Computed values

Within r2SCAN+rVV10, RuO₄ on O-precovered Ru(0001) (quarter monolayer, hcp hollows, 2×2 periodicity) (non-dissociative adsorption, θ = 0.99 nm⁻²) (remark: partly dissociated, with a bond stretched by over 18%; at best metastable, as a reacted form is lower in r2SCAN+rVV10) is found to have a q_ads (Bader, net) of -1.76 e and a work function shift upon adsorption of 0.36 eV.

Within r2SCAN+rVV10, C2H6 adsorbed on bare CoSi2(111), ending in a Si-Co-Si trilayer (coverage 0.91 per nm², intact) is found to have a q_ads (Bader, net) of -0.03 e and a work function shift upon adsorption of -0.07 eV.

Mo(NH)Cl₂ adsorbed on the Mo/N-terminated (001) surface of β-Mo₂N was studied in rev-vdW-DF2, where its total net Bader charge summed over the adsorbate atoms equals -1.03 e, its work function change upon adsorption at one adsorbate per 1.08 nm² equals 0.14 eV and its highest harmonic vibrational frequency of the adsorbate equals 3397 1/cm.

Within r2SCAN+rVV10, adsorption system of SiH₂I₂ on hydroxylated ZrO₂(1̄11) (monoclinic phase), 4.5 bridging OH nm^-2 (non-dissociative adsorption, θ = 0.75 nm⁻²) (remark: at best metastable, as a reacted form is lower in r2SCAN+rVV10; a bond of the surface opens) is found to have a q_ads (Bader, net) of 0.18 e and a vacuum level shift ΔE_vac due to adsorption of 1.29 eV.

Within rev-vdW-DF2, CHCCHCHC/Co(0001) is found to have a total net Bader charge summed over the adsorbate atoms of -1.16 e, a work function change upon adsorption at one adsorbate per 0.85 nm² of -0.68 eV and a highest harmonic vibrational frequency of the adsorbate of 3061 1/cm.

Within rev-vdW-DF2, F/C54-TiSi₂(111) (Si-terminated, 8.8 preadsorbed Si/nm²) (1.36 nm² of surface per periodic cell) is found to have a total net Bader charge summed over the adsorbate atoms of -0.86 e, an adsorbate-induced work function change of 0.13 eV and a highest harmonic vibrational frequency of the adsorbate of 619 1/cm.

Within rev-vdW-DF2, Mo(C₆H₆)(CO)₂/Mo(110) is found to have a total net Bader charge summed over the adsorbate atoms of -1.94 e, a work function change upon adsorption at one adsorbate per 1.75 nm² of -0.66 eV and a highest harmonic vibrational frequency of the adsorbate of 3120 1/cm.

CH₂F₂ adsorbate on the clean (111) surface of rhodium (non-dissociative adsorption, θ = 1.01 nm⁻²) was studied in r2SCAN+rVV10, where its q_ads (Bader, net) equals -0.04 e and its work function shift upon adsorption equals -0.59 eV.

CH₂CC/CoSi(100) with mixed Co/Si termination was studied in rev-vdW-DF2, where its total net Bader charge summed over the adsorbate atoms equals -1.20 e, its work function change upon adsorption at one adsorbate per 1.17 nm² equals -0.08 eV and its highest harmonic vibrational frequency of the adsorbate equals 3067 1/cm.

Nb(CH3O)2 adsorbed on Si-terminated NbSi2(10-12) was studied in rev-vdW-DF2, where its total net Bader charge summed over the adsorbate atoms equals 0.10 e, its work function change upon adsorption at one adsorbate per 1.53 nm² equals -0.70 eV and its highest harmonic vibrational frequency of the adsorbate equals 3037 1/cm.

Within r2SCAN+rVV10, Cr(CO)6 adsorbed on amorphous Al2O3 with 7.2 OH per nm² (coverage 0.90 per nm², intact) (remark: one small patch, and a learned potential made the glass; the surface is metastable, as it has a lower form; a bond of the surface opens) is found to have a q_ads (Bader, net) of -0.04 e and a vacuum level shift ΔE_vac due to adsorption of 0.11 eV.

Within r2SCAN+rVV10, SiMe2(NMe2)2 adsorbed on α-cristobalite SiO2(101) with 4.9 single silanols per nm² (non-dissociative adsorption, θ = 0.61 nm⁻²) is found to have a q_ads (Bader, net) of 0.15 e and a vacuum level shift ΔE_vac due to adsorption of -0.59 eV.